Simulation summary

Pd on Y's site in YAG (Y3Al5O12) in Ia-3d (in the growth that favours it most, with chemical potentials relative to the elements of -0.09 eV for Pd and -8.43 eV for Y) was studied in r2SCAN with HSE06 band edges (remark: not checked against measurements), where its formation energy with Fermi level at valence band top (charge +2) equals 0.07 eV, its formation energy with Fermi level at valence band top (charge +1) equals 0.66 eV, its formation energy with Fermi level at valence band top (charge 0) equals 2.24 eV, its formation energy with Fermi level at valence band top (charge -1) equals 4.89 eV, its formation energy with Fermi level at valence band top (charge -2) equals 9.11 eV and its formation energy with Fermi level in mid gap equals 1.77 eV. Aluminum-site calcium (Ca_Al) in ordered In0.25Al0.75As in P-43m, no. 215 (an ordered alloy, in the growth that favours it most, with chemical potentials relative to the elements of -2.56 eV for Ca and -1.21 eV for Al) was studied in r2SCAN with HSE06 band edges (remark: not converged with the cell's size; the defect may not keep this charge in a larger cell; not checked against measurements), where its formation energy with Fermi level at valence band top (charge +1) equals 2.74 eV. Within r2SCAN with HSE06 band edges, aluminum-site silver (Ag_Al) in YAl3N4 in Cm, no. 8 (an ordered alloy, on the 2a site with 4 N neighbours at a mean 1.96 Å, in the growth that favours it most, with chemical potentials relative to the elements of 0 eV for Ag and -2.23 eV for Al) (remark: the host itself is unstable; the chemical potentials are unsure; not checked against measurements) is found to have a formation energy with Fermi level at valence band top (charge +2) of 3.10 eV, a formation energy with Fermi level at valence band top (charge 0) of 4.13 eV, a formation energy with Fermi level at valence band top (charge -1) of 5.22 eV, a formation energy with Fermi level at valence band top (charge -2) of 6.79 eV, a formation energy with Fermi level at valence band top (charge -3) of 11.41 eV and a formation energy with Fermi level in mid gap of 3.08 eV. Within r2SCAN with HSE06 band edges, aluminum-site copper (Cu_Al) in ordered AlSb0.125As0.875 in F-43m, no. 216 (an ordered alloy, on the 16e site with 3 As + 1 Sb neighbours at a mean 2.49 Å, in the growth that favours it most, with chemical potentials relative to the elements of -0.09 eV for Cu and -0.54 eV for Al) (remark: not checked against measurements) is found to have a formation energy with Fermi level at valence band top (charge -2) of 3.88 eV. Interstitial Pt in ferroelectric LiNbO3 in R3c (in the growth that favours it most, with chemical potentials relative to the elements of 0 eV for Pt) was studied in r2SCAN with HSE06 band edges (remark: a lower state may be missing; an unsure finite-size correction; the guest may have taken a host atom's site; not checked against measurements), where its formation energy with Fermi level at valence band top (charge +6) equals -10.21 eV, its formation energy with Fermi level at valence band top (charge +5) equals -9.58 eV, its formation energy with Fermi level at valence band top (charge +4) equals -8.58 eV and its formation energy with Fermi level in mid gap equals 1.48 eV. Magnesium-site yttrium (Y_Mg) in ordered Mg0.25Zn0.75Se in P-43m, no. 215 (an ordered alloy, in the growth that favours it most, with chemical potentials relative to the elements of -2.95 eV for Y and -1.24 eV for Mg) was studied in r2SCAN with HSE06 band edges + a hydrogenic model with r2SCAN's band mass (remark: not checked against measurements), where its formation energy with Fermi level at valence band top (charge 0) equals 2.12 eV. Within r2SCAN with HSE06 band edges, Se on S's site in zinc-blende CdS in F-43m (in the growth that favours it most, with chemical potentials relative to the elements of 0 eV for Se and -0.08 eV for S) (remark: not checked against measurements) is found to have a formation energy with Fermi level at valence band top (charge +2) of 0.52 eV, a formation energy with Fermi level at valence band top (charge 0) of 0.04 eV and a formation energy with Fermi level in mid gap of 0.04 eV. Interstitial B in luzonite Ga3AlAs4 in P-43m (an ordered alloy, in the growth that favours it most, with chemical potentials relative to the elements of -0.09 eV for B) was studied in r2SCAN with HSE06 band edges (remark: a lower state may be missing; not checked against measurements), where its formation energy with Fermi level at valence band top (charge -3) equals 9.43 eV and its formation energy with Fermi level in mid gap equals 4.07 eV. Pt on Ce's site in ceria (CeO2) in Fm-3m (in the growth that favours it most, with chemical potentials relative to the elements of 0 eV for Pt and -8.97 eV for Ce) was studied in r2SCAN with HSE06 band edges (remark: an unsure finite-size correction; not checked against measurements), where its formation energy with Fermi level at valence band top (charge +6) equals -3.61 eV. As on O's site in rutile TiO2 in P42/mnm (in the growth that favours it most, with chemical potentials relative to the elements of 0 eV for As and -3.71 eV for O) was studied in r2SCAN with HSE06 band edges (remark: an unsure finite-size correction; not checked against measurements), where its formation energy with Fermi level at valence band top (charge +7) equals -13.80 eV. Selenium-site phosphorus (P_Se) in ordered GeSe0.25S0.75 in P-1, no. 2 (an ordered alloy, in the growth that favours it most, with chemical potentials relative to the elements of -0.09 eV for P and -0.48 eV for Se) was studied in r2SCAN+rVV10 with HSE06 band edges (remark: not checked against measurements), where its formation energy with Fermi level at valence band top (charge +1) equals 1.22 eV, its formation energy with Fermi level at valence band top (charge 0) equals 1.17 eV, its formation energy with Fermi level at valence band top (charge -1) equals 1.21 eV and its formation energy with Fermi level in mid gap equals 0.40 eV. The titanium interstitial (Ti_i) in cristobalite-like GeSe2 in I-42d, no. 122 (in the growth that favours it most, with chemical potentials relative to the elements of -3.09 eV for Ti) was studied in r2SCAN+rVV10 with HSE06 band edges (remark: a lower state may be missing; not checked against measurements), where its formation energy with Fermi level at valence band top (charge -4) equals 11.13 eV and its formation energy with Fermi level in mid gap equals 2.75 eV.